DFT results

crystal & symmetry & case & method & remark & result \\
\hline
MgZr2Ta & Cmmm & - & BEEF-vdW & - & formation energy 0.07 eV/atom \\
GeSSe & Cc & - & DFT (LDA) & - & calculated band gap 1.61 eV \\
Tl$_2$Fr$_2$IBr$_3$ & Pm & - & DFT-PBEsol & - & shear modulus (Hill average) 5.83 GPa; Young's modulus (Hill average) 15.54 GPa; highest zone-centre vibration of the computed cell 84.92 cm⁻¹; energy of mixing from FrTlBr2 and FrTlI2 in the R-3m structure 4.878 meV/atom; Poisson's ratio (Hill average) 0.332; longitudinal speed of sound in a polycrystal 1.994 km/s \\
Ca$_2$BaP$_2$ & P$\bar{3}$m1 & - & DFT-PBEsol & - & calculated band gap 1.37 eV \\
SrCa2F6 & P-31m & - & PET-OMat-S (machine-learned potential) & without LO-TO splitting & highest zone-center phonon 377 cm-1 \\
AgCo$_2$MnN & P4/mmm & - & DFT-HSE06 & without LO-TO splitting & highest zone-center phonon 653 cm-1 \\
Bi$_3$ScS$_6$ & R$\bar{3}$ & - & DFT-r2SCAN & - & volume 26.5 Å³/atom \\
Cd2SnSiP4 & I-4 & +2.4% biaxial strain in the (110) plane & DFT-PBEsol & - & energy relative to the unstrained cell 10.91 meV/atom; mean in-plane stress, positive in tension 3.123 GPa \\
GeSiC & P$\bar{3}$m1 & - & HSE12s & - & lowest optical phonon at the zone centre (negative if imaginary) 107.6 cm⁻¹ \\
NiPdGe & P4/nmm & -1.5% equibiaxial strain in (110) & DFT-HSE06 & - & lowest optical phonon at the zone centre (negative if imaginary) 103.8 cm⁻¹ \\
Sn$_2$Ag$_2$CaBa & Imm2 & -2.25% biaxial strain parallel to (100), zero out-of-plane strain & r2SCAN+SOC & - & density of states within about 0.2 eV of the Fermi level 0.273 states/eV per atom; energy relative to the unstrained cell 9.255 meV/atom; mean in-plane stress, positive in tension -2.518 GPa \\
KHCl2 & C2/c & - & DFT-PBEsol & - & shear modulus (Hill average) 3.69 GPa; Young's modulus (Hill average) 9.88 GPa; Poisson's ratio (Hill average) 0.337; longitudinal speed of sound in a polycrystal 2.928 km/s; transverse speed of sound in a polycrystal 1.454 km/s \\
In$_2$Sc$_2$C & R$\bar{3}$m & - & DFT-HSE06 & - & calculated band gap 0.00 eV \\
CsPS$_3$ & Immm & - & TASK & - & calculated band gap 2.90 eV \\
AuK$_2$Br$_2$Cl$_2$ & Cmmm & - & HISS+SOC & - & volume 32.2 Å³/atom \\
Cu$_6$IrSc & Fm$\bar{3}$m & - & DFT-HSE06 & - & density of states within about 0.2 eV of the Fermi level 0.269 states/eV per atom \\
BaPt2Ni & R-3m & - & r2SCAN+rVV10+SOC & - & density of states within about 0.2 eV of the Fermi level 0.674 states/eV per atom; mean Fermi velocity 4.288 10⁵ m/s \\
RbH & P6$_3$/mmc & - & DFT-r2SCAN & - & static dielectric constant 6.8 \\
AuF$_2$ & Cmce & -1% strain applied along the [001] axis & r2SCAN+D3(BJ) & - & density of states within about 0.2 eV of the Fermi level 0.452 states/eV per atom; energy relative to the unstrained cell 0.102 meV/atom; uniaxial stress, positive in tension -0.201 GPa \\
LiZrRuP & F-43m & - & DFT-r2SCAN & - & electron effective mass 3.36 m_e \\
S$_3$SeVW & P3m1 & - & r2SCAN+D3(BJ) & - & lowest optical phonon at the zone centre (negative if imaginary) 26.92 cm⁻¹ \\
NaCl-type GaTe & - & -2% strain applied along the [111] axis & HISS+SOC & - & lowest optical phonon at the zone centre (negative if imaginary) 54.93 cm⁻¹ \\
Al$_3$Ni$_2$Mo & P4/mmm & - & HSE03+SOC & - & calculated band gap 0.00 eV \\
MgPd2Cu & Fm-3m & - & DFT (LDA) & - & bulk modulus 157 GPa \\